DFT results

FeCdSi2 [Pmn21], under 6 GPa by DFT (PBE) → density of electronic states g(E) within roughly 0.2 eV on either side of the Fermi level 0.526 states/eV per atom
NbSnSe2Te2, two-dimensional structure by revPBE → density of electronic states g(E) within roughly 0.2 eV on either side of the Fermi level 0.435 states/eV per atom
Cr6IrPd [P-6m2] by DFT (PBEsol) → density of electronic states g(E) within roughly 0.2 eV on either side of the Fermi level 1.387 states/eV per atom
AgCoAl [I4mm], biaxially strained by +1.5% in the (001) plane by DFT (PBEsol) → density of electronic states g(E) within roughly 0.2 eV on either side of the Fermi level 0.483 states/eV per atom, energy relative to the unstrained structure 2.894 meV/atom, average in-plane stress (tensile positive) 2.273 GPa
CuSbCl2I2 [P3m1], under 3 GPa by PBE+D4 → density of electronic states g(E) within roughly 0.2 eV on either side of the Fermi level 0.653 states/eV per atom
Ca2Pb3Sn3 [P-4m2], biaxially strained by +1.5% in the (001) plane by DFT (PBEsol) (remark: doubtful) → density of electronic states g(E) within roughly 0.2 eV on either side of the Fermi level 0.440 states/eV per atom
LaC2 [I4/mmm], lattice parameters set to YC2 values by r2SCAN meta-GGA → density of electronic states g(E) within roughly 0.2 eV on either side of the Fermi level 0.262 states/eV per atom, average Fermi velocity 8.777 10⁵ m/s
TiOsP [P-62m], -3% biaxial strain in the (10-10) plane, other dimensions held by rSCAN (remark: doubtful: the average over energy may be far from the value at the Fermi level itself, and can even change the other way) → density of electronic states g(E) within roughly 0.2 eV on either side of the Fermi level 0.640 states/eV per atom
NiSe [P4/nmm], on the lattice of CuSe by DFT-LDA → density of electronic states g(E) within roughly 0.2 eV on either side of the Fermi level 1.342 states/eV per atom, average Fermi velocity 2.905 10⁵ m/s
InB3N4 [P-6m2] by rev-vdW-DF2 → density of electronic states g(E) within roughly 0.2 eV on either side of the Fermi level 0.082 states/eV per atom
ZrNbMn [Imma], uniaxial [001] strain of +0.8% by DFT (PBE) → density of electronic states g(E) within roughly 0.2 eV on either side of the Fermi level 0.874 states/eV per atom, electron spin polarization in an energy window around EF 12.93 %, maximum atom-resolved spin moment 0.507 μB, energy relative to the unstrained structure 0.322 meV/atom, stress along the uniaxial loading direction (positive for tension) 0.849 GPa
SrAl2SnO6 [P4/mmm] by r2SCAN meta-GGA (remark: doubtful) → density of electronic states g(E) within roughly 0.2 eV on either side of the Fermi level 0.121 states/eV per atom
WMo2CrN4 [P3m1], ε = -4.5% along [0001], all other strain components zero by DFT (PBEsol) → density of electronic states g(E) within roughly 0.2 eV on either side of the Fermi level 0.485 states/eV per atom, energy relative to the unstrained structure 55.01 meV/atom, stress along the uniaxial loading direction (positive for tension) -43.05 GPa
Al2P3 [C2/m] by DFT (PBE) → density of electronic states g(E) within roughly 0.2 eV on either side of the Fermi level 0.166 states/eV per atom
Hf2Ti3N5 [C2/m], uniaxial [001] strain of +1.5% by r2SCAN meta-GGA → density of electronic states g(E) within roughly 0.2 eV on either side of the Fermi level 0.381 states/eV per atom, energy relative to the unstrained structure 2.639 meV/atom, stress along the uniaxial loading direction (positive for tension) 5.573 GPa
Co6Cd2CN [P4/mmm] by r2SCAN meta-GGA → density of electronic states g(E) within roughly 0.2 eV on either side of the Fermi level 0.545 states/eV per atom, electron spin polarization in an energy window around EF -51.61 %, maximum atom-resolved spin moment 1.658 μB